Simulation summary

## defect chalcopyrite CdAl2S4, Al-site Zn (Zn(Al)) (site 2 of 2), 1 out of 10
SevenNet-0+D3(BJ) (machine-learned potential) results
energy of substitution: 1.8 eV

## HgSe in P42/mnm, Hg-site Ga (Ga(Hg)), 1 out of 16
HSE results
remark: doubtful: it includes the strain energy of another functional's geometry
energy of substitution: -0.3 eV

## In2Ga4P5As in R3, P-site Ge (Ge(P)) (next to 4 Ga), 1 out of 10
GGA-PBEsol results
energy of substitution: 1.2 eV

## Cd3Zn3Se5Te in P3m1, I substituting for Se (site 2 of 5), 1 in 15
optB86b-vdW results
remark: doubtful: it includes the strain energy of another functional's geometry
energy of substitution: 0.8 eV

## InGaP2 in P-4m2, Ga-site Sn (Sn(Ga)) (site 3 of 3), 1 out of 8
HSE results
energy of substitution: 1.9 eV

## NaAuGe in Imm2, Au-site Zn (Zn(Au)), 1 out of 8
vdW-DF2 results
remark: doubtful: it includes the strain energy of another functional's geometry
energy of substitution: 0.3 eV

## Ra2ScWO6 in Fm-3m, Nb substituting for W, 1 in 4
BEEF-vdW results
remark: doubtful: it includes the strain energy of another functional's geometry
energy of substitution: -2.6 eV

## Nb in Im-3m, Ru on a lattice site (Ru(Nb)), 1 out of 32
optPBE-vdW results
energy of substitution: -1.0 eV